First-principles data

Formula	Symmetry	Method	Result
Ga2Ir2CoMnV2	P-4m2	DFT (r2SCAN)	orbital-resolved DOS at E_F for V 3d (eV⁻¹ per V atom) 0.85; orbital-resolved DOS at E_F for Mn 3d (eV⁻¹ per Mn atom) 0.82; orbital-resolved DOS at E_F for Co 3d (eV⁻¹ per Co atom) 0.17; orbital-resolved DOS at E_F for Ir 5d (eV⁻¹ per Ir atom) 0.38; orbital-resolved DOS at E_F for Ga 4s (eV⁻¹ per Ga atom) 0.021; orbital-resolved DOS at E_F for Ga 4p (eV⁻¹ per Ga atom) 0.13
Pt3Hf2Sc	Pmmn	DFT (r2SCAN)	orbital-resolved DOS at E_F for Sc 3d (eV⁻¹ per Sc atom) 0.56; orbital-resolved DOS at E_F for Hf 5d (eV⁻¹ per Hf atom) 0.59; orbital-resolved DOS at E_F for Pt 5d (eV⁻¹ per Pt atom) 0.19
AlPtFe	Cmcm	DFT (r2SCAN)	orbital-resolved DOS at E_F for Fe 3d (eV⁻¹ per Fe atom) 0.58; orbital-resolved DOS at E_F for Pt 5d (eV⁻¹ per Pt atom) 0.17; orbital-resolved DOS at E_F for Al 3p (eV⁻¹ per Al atom) 0.19
PtYB4	I4/mmm	DFT (r2SCAN)	orbital-resolved DOS at E_F for Y 4d (eV⁻¹ per Y atom) 0.35; orbital-resolved DOS at E_F for Pt 5d (eV⁻¹ per Pt atom) 0.23; orbital-resolved DOS at E_F for B 2p (eV⁻¹ per B atom) 0.098